Simulation summary

* Mn2FeAl3 (P4/mmm), point defect Pb_Al (13-fold site), site fraction 1/12: DFT-HSE06 DOS near EF (about ±0.4 eV) 0.332 states/eV per atom, near-EF spin polarization -43.72 %, total spin moment per cell 31.51 Bohr magnetons, highest spin moment of any atom 3.803 Bohr magnetons
* Zr6RuBi2 (P31m): DFT-HSE06 DOS near EF (about ±0.4 eV) 0.689 states/eV per atom